First-principles data

## α-GaN, substitutional potassium impurity at the gallium site, spin state with total moment 0 μB for defect charge +2 and 1 μB for defect charge +1
DD-r2SCAN results
remark: the spin is unsure; may be a broken-symmetry spin state
ΔQ (+2/+1): 2.34 amu^½ Å
maximum ionic displacement between the +2 and +1 charge states: 0.19 Å

## 4H-SiC, titanium in an interstitial position, spin state with total moment 1 μB for defect charge +3 and 2 μB for defect charge +2
DD-r2SCAN results
ΔQ (+3/+2): 1.04 amu^½ Å
maximum ionic displacement between the +3 and +2 charge states: 0.11 Å

## monoclinic HfO₂ [P2₁/c], hydrogen-nitrogen pair (Hᵢ–Nᵢ), net magnetization 1 μB (q = +1), 0 μB (q = 0), metastable geometry for q = +1
HISS results
remark: one charge is never the lowest (negative U)
ΔQ (+1/0): 4.58 amu^½ Å
maximum ionic displacement between the +1 and 0 charge states: 0.50 Å

## β-Si₃N₄ [P6₃/m], substitutional scandium impurity at the silicon site, spin state with total moment 1 μB for defect charge 0 and 0 μB for defect charge -1
HISS results
ΔQ (0/-1): 1.19 amu^½ Å
maximum ionic displacement between the 0 and -1 charge states: 0.11 Å

## diamond cubic Si [Fd3̄m], carbon-vacancy complex (C(Si)–V(Si)), spin state with total moment 1 μB for defect charge +1 and 0 μB for defect charge 0
HSE results
remark: the spin is unsure; may be a broken-symmetry spin state
ΔQ (+1/0): 3.82 amu^½ Å
maximum ionic displacement between the +1 and 0 charge states: 0.38 Å

## InGaZnO4 [P2/m], interstitial F next to interstitial H, with its cations ordered, net spin 2 μB at charge +2 and 1 μB at charge +1
HSE results
remark: the same atoms are lower as another defect
ΔQ (+2/+1): 3.22 amu^½ Å
maximum ionic displacement between the +2 and +1 charge states: 0.22 Å

## alpha-Al₂O₃, substitutional phosphorus impurity at the oxygen site, spin state with total moment 1 μB for defect charge +4 and 0 μB for defect charge +3
r²SCAN results
remark: it has rearranged away from the named sites; an unsure charge correction
ΔQ (+4/+3): 2.41 amu^½ Å
maximum ionic displacement between the +4 and +3 charge states: 0.37 Å

## 2H-AlN, substitutional silicon impurity at the aluminum site, spin state with total moment 1 μB for defect charge 0 and 0 μB for defect charge -1
HSE results
remark: one charge is never the lowest (negative U)
ΔQ (0/-1): 2.64 amu^½ Å
maximum ionic displacement between the 0 and -1 charge states: 0.43 Å